The reaction C6H9* + H2O → BuCCH + OH* at a full inhibitor layer of 1-hexyne (bound by BuCCH + OH* → C6H9* + H2O; 5.0 per nm²) on a-HfO₂ (6.7 OH/nm²) (1.19 nm² surface unit cell, gas-phase pressure of 10 Pa) was studied in transition-state theory on optB88-vdW//r2SCAN+rVV10 (remark: r2SCAN+rVV10 missed its lab check on layers' densities and losses; one patch of a glass that a learned potential made; other bonds change too; the reference surface relaxed to a lower form), where its Arrhenius activation energy of the reaction from the adsorbed state (250 °C) equals 0.61 eV, its log10 of the rate constant of the reaction from the adsorbed state in s⁻¹ (250 °C) equals 7.4, its log10 of the reverse rate constant in s⁻¹ (250 °C) equals 4.5 and its log10 of the reaction probability per collision (250 °C) equals -1.7.

Within r2SCAN+rVV10, the reaction Co(iPr-amd)2 → Co(iPr-amd)* + iPr-amd* (Co(iPr-amd)2 = bis(N,N'-diisopropylacetamidinato)cobalt) on bare Ru(0001) (1.57 nm² cell) (remark: not checked against measurements) is found to have a reaction energy (from the separated reactants to the adsorbed products, with the surface annealed) of -4.24 eV.